Compound, Symmetry, Case, Functional, Remark, Work function φ [eV]
Sc₃Au₂Cu, P4/mmm, "(1 0 1) facet, 12.6 Å slab", MVS, -, 3.37
BaRhPdSb2, -, "(100) film, about 9 Å thick (on the ordered crystal's own axes), with Co for the outermost Rh", DFT-LDA, -, 3.98
W₆Ag, C2/m, "(1 1 0) facet, 8.1 Å slab", r2SCAN+rVV10, -, 4.12
BaCu₂Ga₅, Immm, "(0 1 0) facet, 14.2 Å slab", HSE06 hybrid DFT, -, 3.91
AlCu, -, "(010) surface slab, thickness ≈ 8 Å, indices referred to the ordered cell", HISS, -, 4.67
CdSb₂, P-3m1, "(0001) facet, 21.9 Å slab", r2SCAN meta-GGA, -, 5.07
Sc₂HfCu, -, "(110) surface slab, thickness ≈ 9 Å, indices referred to the ordered cell", DFT (PBEsol), -, 3.35
Ba₄Ag₂N, -, "(010) surface slab, thickness ≈ 12 Å, indices referred to the ordered cell", DFT (PBEsol), -, 2.13
Hf4GaAsN2, P-6m2, "(11-20) surface, 4.9 Å film", DFT (PBEsol), -, 3.71
SrAg₂SbAs, P4/nmm, "(1 0 0) facet, 6.9 Å slab", HISS, -, 4.50
Ba₂In, Pnma, "(1 0 0) facet, 15.7 Å slab", SOGGA, -, 2.21
VCr₃, Cmcm, "(1 1 0) facet, 9.3 Å slab", r2SCAN meta-GGA, -, 3.98
Bi₂Sb₂S₃Te₃, -, "neutral Bi vacancy in a sheet, 20 atoms/cell", r2SCAN+rVV10, doubtful, 5.51
CoPt2Ni, Pmm2, "(110) surface, 6.5 Å film", r2SCAN+rVV10, -, 5.23
Hf6CuTe2, P-62m, "(10-10) surface, 6.5 Å film", DFT (PBEsol), -, 3.75
Nb8V2Mo, C2/m, "(100) surface, 22.6 Å film", r2SCAN meta-GGA, -, 4.00
LaRuPdSi₂, I-4m2, "(1 0 0) facet, 12.3 Å slab", HSE06 hybrid DFT, -, 4.10
MoIr8, -, "(100) film, about 8 Å thick ({110} on the underlying cubic axes), with Co for the outermost Ir", r2SCAN meta-GGA, -, 4.59
Sr₂CaMg₃, P4/mmm, "(1 1 0) facet, 11.5 Å slab", HSEsol, -, 2.91
half-Heusler HfPtPb, -, "(1 1 0) facet, 9.1 Å slab", r2SCAN+SOC, -, 4.22
Cu8In, I4/mmm, "(100) surface, 7.8 Å film", DFT (PBEsol), doubtful, 4.57
ThPtIn, P-62m, "(10-10) surface, 13.0 Å film", DFT (PBEsol), -, 3.28
CaZn3Ge2, C2/m, "(100) surface, 7.2 Å film", vdW-DF3-opt2, -, 4.00
SrLaIn, P6₃/mmc, "(10-10) facet, 9.7 Å slab", r2SCAN+SOC, -, 3.18
Ti₂V₃Si₄, P2₁/c, "(1 0 0) facet, 12.1 Å slab", WC, -, 4.65
WCoPt, Imm2, "(0 1 0) facet, 9.2 Å slab", r2SCAN meta-GGA, -, 4.78
AgSeO₃, P2₁/m, "2D form, 2-layer stack", optB86b-vdW, -, 6.00
Ag₅Cu₂, I4/mmm, "(1 1 0) facet, 10.0 Å slab", r2SCAN+SOC, -, 4.23
CoSeS, P213, "(001) surface, 11.1 Å film", vdW-DF-cx, -, 4.65
Ta2PtAl3, P63/mmc, "(10-10) surface, 13.4 Å film", SOGGA, -, 4.06
Ag₂Te₂Se, C2/m, "(1 0 0) facet, 13.8 Å slab", DFT-LDA, -, 5.23
Sr₂GdO₄, Pbam, "(1 0 0) facet, 15.3 Å slab", r2SCAN meta-GGA, -, 5.18